| Formula | System | Theory | Remark | Bader charge of the reacting Rh atom at the transition state [e] | Bader charge of the reacting Mo atom at the transition state [e] | Bader charge of the reacting Cl atom at the transition state [e] |
|---|---|---|---|---|---|---|
| bare Rh(111) | reaction MoO2Cl2 → MoO2Cl* + Cl* at a full inhibitor layer of (dimethylamino)trimethylsilane (bound by SiMe3(NMe2) → SiC5H14N* + ½ H2; 2.0 per nm²), 0.99 nm² cell | r2SCAN+rVV10 | r2SCAN+rVV10's magnetism here may be an artefact | 0.01 | 2.18 | -0.56 |